{"compound": "W2GaC (tungsten gallium carbide)", "space_group": "#160", "method": "DFT-PBEsol", "c13 [GPa]": 219.8, "c33 [GPa]": 366.1, "c44 [GPa]": 140.2, "polycrystalline Poisson's ratio ν (Hill average)": 0.314, "longitudinal sound velocity vl (polycrystalline) [km/s]": 4.856, "shear sound speed (polycrystalline) [km/s]": 2.530}
{"compound": "Mn2CAs2O2", "space_group": "#12", "method": "rev-vdW-DF2", "average volume per atom [Å3/atom]": 16.2}
{"compound": "intermetallic Nb3WFe2", "space_group": "#123", "system": "treated as non-magnetic", "method": "MVS", "electronic DOS in a window of about ±0.4 eV centered on the Fermi energy [states/eV per atom]": 1.018}
{"compound": "C4H8N10O8", "space_group": "#2", "system": "at 1 gigapascals", "method": "rVV10", "remark": "doubtful", "hole effective mass (harmonic mean over directions) [m0]": 4.053}
{"compound": "intermetallic Rh2CoPtAl4", "space_group": "#166", "system": "ε_biax = -2% in the (0001) plane", "method": "DFT-PBEsol", "electronic DOS in a window of about ±0.2 eV centered on the Fermi energy [states/eV per atom]": 0.524, "electron spin polarization in an energy window around EF [%]": 17.55, "largest local magnetic moment (spin contribution) [μB]": 0.526, "E_strained − E_unstrained [meV/atom]": 13.63, "direction-averaged in-plane stress σip (positive for tension) [GPa]": -8.357}
{"compound": "Be2Cd3SSe4", "space_group": "#119", "system": "(001)-plane biaxial strain: +3%, cell clamped out of plane", "method": "DFT-HSE06", "mean nearest-neighbor separation [Å]": 2.486, "smallest first-neighbour distance of selenium [Å]": 2.342, "first-shell Se bond distance (max.) [Å]": 2.659}
{"compound": "intermetallic Al2Cu3", "space_group": "#166", "method": "PET-OMat-S (machine-learned potential)", "G_VRH [GPa]": 45.58, "E_VRH [GPa]": 120.8, "c11 [GPa]": 161.4, "c12 [GPa]": 86.01, "c13 [GPa]": 83.42, "c33 [GPa]": 212.0, "experimental value": "Al2Cu3 (δ): Young's modulus = 174.4 GPa (indentation modulus, assumed Poisson ratio 0.30, diffusion couple layer, Berkovich nanoindentation)"}
{"compound": "nickel monoxide (NiO)", "space_group": "#225", "system": "magnetic ordering: ferromagnetic", "method": "DFT-PBEsol", "lattice parameter along the a axis [Å]": 4.115, "density ρ [g/cm3]": 7.118, "mean nearest-neighbor separation [Å]": 2.058, "experimental value": "NiO (Fm-3m): density = 6.8 g/cm³ (crystallised); NiO (face-centred cubic, Fm-3m): a = 4.168 Å"}
{"compound": "Fe3B", "space_group": "I-42m", "method": "DFT-r2SCAN", "electronic DOS in a window of about ±0.4 eV centered on the Fermi energy [states/eV per atom]": 0.548, "electron spin polarization in an energy window around EF [%]": -28.76, "largest local magnetic moment (spin contribution) [μB]": 2.428}
{"compound": "TCNE (C6N4)", "space_group": "#215", "method": "OFR2", "theoretical band-gap energy [eV]": 4.00}
{"compound": "CaPb2Te3", "space_group": "Immm", "system": "on the lattice of CaSn2Te3", "method": "DD-RSH-CAM", "theoretical band-gap energy [eV]": 1.44}
{"compound": "Al2TaC2 (aluminum tantalum carbide)", "space_group": "#71", "system": "at 3 gigapascals", "method": "HISS", "average volume per atom [Å3/atom]": 11.5}
{"compound": "Cd6ZnS2Se5", "space_group": "R3m", "system": "-3.6% biaxial strain in the (0001) plane, other dimensions held", "method": "DFT-PBEsol", "hole effective mass (harmonic mean over directions) [m0]": 0.214, "E_strained − E_unstrained [meV/atom]": 30.55, "direction-averaged in-plane stress σip (positive for tension) [GPa]": -5.241}
{"compound": "ordered In0.6Al0.4Sb0.4As0.6", "space_group": "#44", "system": "ε_biax = +1% in the (010) plane", "method": "DFT-r2SCAN", "lattice parameter along the a axis [Å]": 4.362, "lattice parameter b [Å]": 4.310, "c [Å]": 30.86, "density ρ [g/cm3]": 4.962, "mean nearest-neighbor separation [Å]": 2.636, "smallest first-neighbour distance of arsenic [Å]": 2.531}
{"compound": "ordered Ga0.5In1.5NSb", "space_group": "#6", "method": "rev-vdW-DF2", "theoretical band-gap energy [eV]": 0.00}
{"compound": "Y2ScInO6", "space_group": "R-3", "method": "DFT-r2SCAN", "theoretical band-gap energy [eV]": 4.77}